Computed values

Formula & Space group & System & Method & Strain-induced change in total energy [meV per atom] & ⟨σ$_∥$⟩ (tension positive) [GPa] \\
\hline
PdAu4 & C2/m & +3% biaxial strain in the (010) plane, other dimensions held & MACE-MPA-0 (machine-learned potential) & 26.10 & 7.266 \\